Computed values

Crystal; Symmetry; expt.; Method; Static dielectric constant ε_0
PbIn2S4; Pnma; -; r2SCAN; 50.7
cubic In₂Ge₂O₇; -; -; HSE06; 21.4
V₂O₅; P2₁/c, #14; V2O5 (Pmmn): static permittivity = 13.8; r²SCANh; 24.8
Na3AgAu2Se3; P21/m; -; r²SCANh; 7.3
Na₆BeO₄; P6₃mc, #186; -; r2SCAN; 7.5
CuV2O6; P-1; -; r²SCAN+U, with HSE06's ε∞; 11.6
NiTaVO6; C2/m; -; r²SCAN, with HSE06's ε∞; 22.7
La2Ga3AlN6; P1; -; PBEsol; 19.4